Simulation summary

* Bi2Te2S on In2Se3-tet: r²SCAN+rVV10 interfacial binding energy (E_b) 13.1 meV Å⁻², separation between the two sheets 3.55 angstrom, interface dipole potential step -0.0264 eV
* body-centered cubic W (111) covered by hexagonal Pt2Si3 (0001): r²SCAN+rVV10 ideal work of separation (W_sep) 4.39 J/m², shortest distance across the interface 2.45 angstrom, CPD -0.0218 eV
* In3AsP2 (Cc): HSE06 calculated band gap E_g 1.07 eV
* P63/mmc Ti(0001) on Pnma YScO3(100): r²SCAN+rVV10 (remark: this method failed a lab check: work of separation) ideal work of separation (W_sep) 2.42 J/m²
* cubic Si (100) covered by palmierite-type Ba3V2O8 (01-12), lattice match 2: r²SCAN+rVV10 ideal work of separation (W_sep) 1.11 J/m², shortest distance across the interface 1.70 angstrom, interfacial dipole energy -2.10 eV
* Li2NiSn2 (I41/amd): r²SCAN calculated density 5.73 g/cm3, decomposition energy ΔE_d (compound minus competing phases) -2 meV atom⁻¹, E_coh 3.20 eV/atom, total DOS at the Fermi energy 0.38 per eV per atom
* rhombohedral KHoS2 (0001) on a hexagonal MoSe2 (0001) substrate, lattice match 2: r²SCAN+rVV10 with HSE06 band edges (remark: 4f levels left out) barrier height for holes going from KHoS2 to MoSe2 0.730 eV, barrier height for electrons going from MoSe2 to KHoS2 2.51 eV
* trigonal HfS2 (0001) on a rhombohedral BaSnF6 (11-20) substrate: r²SCAN+rVV10 with HSE06 band edges barrier height for holes going from HfS2 to BaSnF6 4.11 eV, barrier height for electrons going from BaSnF6 to HfS2 -1.80 eV
* Ru3Cu/Al2O3: r²SCAN with HSE06 band edges (remark: a learned potential made the glass; doubtful) hole injection barrier 3.94 eV
* P21/m ZrTe3(10-1) on Fd-3m ZnAl2O4(110), fit 4: r²SCAN+rVV10 shortest distance across the interface 2.11 angstrom, interfacial dipole energy 0.212 eV
* cubic ZnS (100) on a tetragonal Cu2HgGeS4 (001) substrate: r²SCAN+rVV10 with HSE06 band edges barrier height for holes going from ZnS to Cu2HgGeS4 -0.205 eV, barrier height for electrons going from Cu2HgGeS4 to ZnS 2.12 eV
* monoclinic PbTi3O7 (001) covered by orthorhombic AuSn4 (001): r²SCAN+rVV10 (remark: this method failed a lab check: work of separation) ideal work of separation (W_sep) 0.555 J/m²
* monoclinic Sr2B2O5 (100) on a cubic Si (110) substrate, lattice match 2: r²SCAN+rVV10 with HSE06 band edges barrier height for holes going from Sr2B2O5 to Si -3.60 eV, barrier height for electrons going from Si to Sr2B2O5 1.45 eV
* cubic Sc2O3 (110) covered by NaCl-type KI (110): r²SCAN+rVV10 ideal work of separation (W_sep) 0.482 J/m², shortest distance across the interface 2.58 angstrom, interfacial dipole energy 0.00338 eV
* monoclinic ZnV2O6 (10-1) covered by hexagonal LaCu2 (10-11): r²SCAN+rVV10 (remark: this method failed a lab check: work of separation) ideal work of separation (W_sep) 2.24 J/m²
* B3 AlSb (100) contacted by cubic YSe (100): r²SCAN+rVV10 with HSE06 band edges (remark: this method failed a lab check: a barrier's change between two metals on one substrate) electron injection barrier 0.843 eV, hole injection barrier 0.711 eV
* BiOCl on PtSeS: HSE06 with r²SCAN's spin-orbit shift calculated bandgap of PtSeS 2.11 eV, calculated bandgap of BiOCl 3.51 eV
* film of Nd0.6Hf0.4O1.7 on GaN: dielectric-dependent PBE0 (remark: a learned potential made the glass; 4f levels left out) calculated gate dielectric bandgap 5.71 eV
* SrFI on SnSe2: HSE06 with r²SCAN's spin-orbit shift calculated bandgap of SnSe2 1.45 eV, calculated bandgap of SrFI 5.42 eV
* trigonal CaMg2Sb2 (0001) on a trigonal SrMg2Bi2 (0001) substrate, lattice match 2: r²SCAN+rVV10 with HSE06 band edges barrier height for holes going from CaMg2Sb2 to SrMg2Bi2 -0.682 eV, barrier height for electrons going from SrMg2Bi2 to CaMg2Sb2 -0.0720 eV
* 2D heterostructure WS2/In2Se3-oct: HSE06 with r²SCAN's spin-orbit shift calculated bandgap of In2Se3-oct 1.50 eV, calculated bandgap of WS2 2.04 eV
* Fm-3m Pt(110) on Pnma LaAsTe(001): r²SCAN+rVV10 (remark: this method failed a lab check: work of separation) ideal work of separation (W_sep) 2.56 J/m²
* orthorhombic Ba3P4 (010) covered by orthorhombic NiSi (011): r²SCAN+rVV10 shortest distance across the interface 2.24 angstrom, interfacial dipole energy 2.05 eV
* cubic Ge (110) covered by rhombohedral KErS2 (10-14): r²SCAN+rVV10 ideal work of separation (W_sep) 0.595 J/m², shortest distance across the interface 2.45 angstrom, interfacial dipole energy -1.45 eV
* Ge0.34375Si0.65625–Ge0.6875Si0.3125 heterointerface on Si(001): HSE06 + SOC barrier height for electrons going from Ge0.34375Si0.65625 to Ge0.6875Si0.3125 0.131 eV, barrier height for holes going from Ge0.34375Si0.65625 to Ge0.6875Si0.3125 -0.356 eV, calculated bandgap of Ge0.34375Si0.65625 0.875 eV, calculated bandgap of Ge0.6875Si0.3125 0.651 eV
* L12 Fe3Ga (Pm-3m): r²SCAN maximum local magnetic moment 2.60 μB, μ_0M 1.75 T, magnitude of the spin polarisation of the Fermi-level density of states 48 %, energy gain of the FM state over the most stable alternative spin configuration 155 meV per magnetic atom; vs observed: Fe3Ga (Fm-3m): ordered moment 1.5 μB (for Fe, 298 K, site A)
* monoclinic InTaO4 (010) on an orthorhombic Sr2Ge (100) substrate: r²SCAN+rVV10 with HSE06 band edges barrier height for holes going from InTaO4 to Sr2Ge -3.82 eV, barrier height for electrons going from Sr2Ge to InTaO4 0.757 eV
* monoclinic Ta2O5 (100) covered by tetragonal ScPO4 (110): r²SCAN+rVV10 ideal work of separation (W_sep) 0.666 J/m², shortest distance across the interface 2.15 angstrom, interfacial dipole energy 0.276 eV
* 2D heterostructure PtSeS/GaGeTe: r²SCAN+rVV10 interfacial binding energy (E_b) 13.7 meV Å⁻², separation between the two sheets 3.59 angstrom, interface dipole potential step 0.228 eV
* cubic TaN (100) covered by rhombohedral As (0001): r²SCAN+rVV10 ideal work of separation (W_sep) 1.32 J/m², shortest distance across the interface 2.66 angstrom, CPD 1.24 eV
* In5P3S3 (Cm): HSE06 with spin-orbit coupling where it matters, at 300 K n-type DOS effective mass m_d* at the HSE06 level 0.16 m_e
* orthorhombic SrHfO3 (Pnma): r²SCAN bulk modulus B 167 GPa